Calculated properties

| crystal | symmetry | system | functional | result |
|---|---|---|---|---|
| Cd9SnSe8 | Cm | middle pair | r2SCAN | interaction energy of the pair (negative for attraction) -0.373 eV |
| SrLaNiO4 | I4mm | (100) surface plane, 3.8 Å film | PBEsol | density of states within about 0.2 eV of the Fermi level 0.373 states/eV per atom; largest spin moment on one atom 0.636 μB |
| Cd3Sn3WO12 | R3 | neutral O interstitial, 38-atom cell | DD-PBE0 | calculated widest gap near the Fermi level 3.589 eV; calculated gap between filled and empty levels 3.589 eV |
| LiTlSSe | C2 | Cl substituting for S, 1 in 10 | r2SCAN | lattice constant a 8.316 Å; lattice constant b 11.93 Å; lattice constant c 5.783 Å; mean distance from the doped site to its 4 nearest neighbours 2.675 Å; change in volume per atom 1.216 % |